Simulation summary

crystal	case	functional	remark	result
Pca2_1 HfO₂:(Y,Si) with 12.5% Y and 6.25% Si on the cation sublattice and 3.12% charge-compensating V_O on the O sublattice	stress-free, one Hf₂₆Y₄Si₂O₆₂ SQS, monodomain, 1 = long axis, 3 = polarization direction with fluorite as the nonpolar reference	r²SCAN	not checked against measurements; the polar phase is strongly distorted; functionals disagree widely	piezoelectric constant e33 -2.37 C/m²
polar orthorhombic (Pca21) Hf0.5Zr0.5O2 with N on 3.12% of the anion sites and compensating vacancies on 1.56% of the O sites	(001) film at +2% biaxial strain, one quasi-random Hf16Zr16O61N2 cell, single domain, axis 1 the long one and 3 along the polarization as counted from fluorite	PBEsol	not checked against measurements	piezoelectric constant e33 -1.72 C/m²; piezoelectric constant e31 -2.46 C/m²; piezoelectric constant e32 -1.68 C/m²; piezoelectric constant e15 -0.48 C/m²; piezoelectric constant e24 0.53 C/m²
polar orthorhombic (Pca21) ZrO2 with Ti on 6.25% of the cation sites	(111) film at -3% biaxial strain, one quasi-random Zr30Ti2O64 cell, single domain, axis 1 the long one and 3 along the polarization as counted from fluorite	LDA	not checked against measurements	piezoelectric constant e33 -3.00 C/m²; piezoelectric constant e31 -1.04 C/m²; piezoelectric constant e32 -2.29 C/m²; piezoelectric constant e15 -0.15 C/m²; piezoelectric constant e24 0.87 C/m²
polar o-HfO₂ with 6.25% of the cations replaced by Ca and 3.12% of the O sites left vacant as compensation	film orientation (111), biaxial strain +2%, alloy model: one Hf₃₀Ca₂O₆₂ SQS, domain state: single, tensor axes: 1 = long axis, 3 = P direction from the fluorite reference	LDA	not checked against measurements	piezoelectric constant e33 -0.88 C/m²; piezoelectric constant e31 -0.72 C/m²; piezoelectric constant e32 -1.42 C/m²; piezoelectric constant e15 0.10 C/m²; piezoelectric constant e24 0.90 C/m²